Computed values

Task: estimate the PET-OMat-S (machine-learned potential) result for Ti3Mg2 [R-3m].
Answer: bulk modulus 60 GPa

Task: estimate the HISS+SOC result for FrK3F4 [Cmmm].
Answer: bulk modulus 29 GPa

Task: estimate the rVV10 result for ZrW2SSe5 [P3m1].
Answer: bulk modulus 43 GPa

Task: estimate the DFT-PBEsol result for WMoRuPt [Ama2].
Answer: bulk modulus 308 GPa